DFT results

Q: What does DFT (PBEsol) give for the band of the twist of NH2 bonded to Hf and Si (one mode per cell) at the reacting site after the step N-H* + HfCl4 → N-HfCl3* + HCl on Si(100)-(2×1):H,NH$_{2}$ (one of each per dimer, NH$_{2}$ at the same end of every dimer in a row) (supercell cross-section 1.2 nm²) (remark: the product may have lower forms)?
A: The harmonic frequency is 949 cm^-1.

Task: estimate the DFT (PBEsol) result for the band of the antisymmetric Si-Cl stretch of Cl bonded to Si (mixed with the skeletal bend at Si bonded to three Cl and O; 2 modes per cell) at the reacting site after the step Hf-O-H* + SiCl4 → Hf-O-SiCl3* + HCl (earlier: HfCl4 binds at O-H and loses Cl as HCl, then H2O replaces the grafted group's Cl with OH, releasing HCl (three times)) on (101) surface of α-cristobalite SiO$_{2}$ with 4.9 Q³ silanols/nm² (supercell cross-section 1.6 nm²) (remark: such values missed their lab check in r2SCAN+rVV10; the product may have lower forms).
Answer: harmonic vibrational frequency (intensity-weighted average) 599 cm^-1

Q: What does rev-vdW-DF2 give for the band of the antisymmetric deformation of CH3 bonded to Si (6 modes per cell) at the reacting site after the step O-H* + SiMe3(NMe2) → O-SiMe3* + HNMe2 on Ge(100)-(2×1):H,OH (one of each per dimer, OH at the same end of every dimer in a row) (supercell cross-section 1.3 nm²) (remark: the product may have lower forms)?
A: The harmonic vibrational frequency (intensity-weighted average) is 1400 cm^-1.

Task: estimate the r2SCAN+rVV10 result for the band of the Mo-C stretch of C bonded to Mo and O (one mode per cell) at the reacting site after the step Mo(CO)6 → Mo(CO)5* + CO on hydroxylated monoclinic HfO2(-111), with 2.3 terminal OH and 2.3 bridging OH per nm² (1.3 nm² cell) (remark: such values missed their lab check in r2SCAN+rVV10; the product may have lower forms).
Answer: harmonic frequency 480 cm^-1 and harmonic frequency with H replaced by D 480 cm^-1

Task: estimate the DFT (r2SCAN) result for a pair made of a C dopant on a Si site and interstitial O (C$_{\mathrm{Si}}$–O$_{\mathrm{i}}$) in β-Si$_{3}$N$_{4}$ (charge -2, C1 symmetry, local vibrational mode: the 2nd highest of 2 found about its light atoms) (remark: further local modes may be missing; may lie within the host's longitudinal optical band).
Answer: harmonic vibrational frequency 1136 cm^-1

Task: estimate the RPBE at r2SCAN's lattice result for interstitial H (H$_{\mathrm{i}}$) in rhombohedral perovskite LaAlO$_{3}$ (charge +1, C1 symmetry, local vibrational mode: the 2nd highest of 3, a bend or wag of H across its bond to O).
Answer: harmonic vibrational frequency 1126 cm^-1

Q: What does RPBE at r2SCAN's lattice give for interstitial N in 4H-SiC [P63mc] (4H polytype, charge 0, Cs symmetry, local vibrational mode: the 3rd highest of 4)?
A: The harmonic vibrational frequency is 1023 cm^-1.

Q: What does PBEsol at r2SCAN's lattice give for a pair made of a Ga dopant on an Al site and interstitial H (Ga$_{\mathrm{Al}}$–H$_{\mathrm{i}}$) in α-Al$_{2}$O$_{3}$ (charge +1, C1 symmetry, local vibrational mode: the highest of 3, mainly a stretch of O-H) (remark: rough, as the stretch pulls hard on its neighbours)?
A: The harmonic vibrational frequency is 2902 cm^-1.

Q: What does r2SCAN+rVV10 give for the band of the antisymmetric C-H stretch of CH3 bonded to Si (6 modes per cell) at the reacting site after the step N-H* + SiMe3(NMe2) → N-SiMe3* + HNMe2 on AlN(10$\bar{1}$0) with NH$_{2}$ and H coadsorbed one per site on all first-layer Al and N atoms respectively (supercell cross-section 0.9 nm²) (remark: the product may have lower forms)?
A: The harmonic vibrational frequency (intensity-weighted average) is 3088 cm^-1, the anharmonic wavenumber estimated from a Morse potential is 2960 cm^-1 and the harmonic frequency with H replaced by D is 2283 cm^-1.

Q: What does r2SCAN+rVV10 give for the band of the bend of OH bonded to three Zn (the higher in wavenumber of 2 such; 4 modes per cell) on hydroxyl-terminated wurtzite-type ZnO(10$\bar{1}$0) with 3.0 terminal and 3.0 bridged OH per nm² plus 3.0 coadsorbed H$_{2}$O per nm² (supercell cross-section 1.3 nm²) (remark: such values missed their lab check in r2SCAN+rVV10)?
A: The harmonic vibrational frequency (intensity-weighted average) is 1078 cm^-1 and the harmonic frequency with H replaced by D is 776 cm^-1.

Q: What does DFT (PBEsol) give for the band of the twist of CH2 bonded to C and S (mixed with the rock of CH3 bonded to C; the higher in wavenumber of 2 such; one mode per cell) at the reacting site after the step EtSH → SEt* + H* (EtSH dissociates at a bond to H) on bare Co(0001) (0.8 nm² cell) (remark: such values missed their lab check in r2SCAN+rVV10; the product may have lower forms)?
A: The harmonic frequency is 1192 cm^-1.

Q: What does ωB97X-D3(BJ) give for gaseous CHClI⁻ (singlet, anion of: chloroiodomethyl radical)?
A: The mode 1 harmonic frequency (6 modes sorted low to high) is 168 cm^-1, the mode 2 harmonic frequency (6 modes sorted low to high) is 417 cm^-1, the mode 3 harmonic frequency (6 modes sorted low to high) is 554 cm^-1, the mode 4 harmonic frequency (6 modes sorted low to high) is 962 cm^-1, the mode 5 harmonic frequency (6 modes sorted low to high) is 1193 cm^-1 and the mode 6 harmonic frequency (6 modes sorted low to high) is 2994 cm^-1.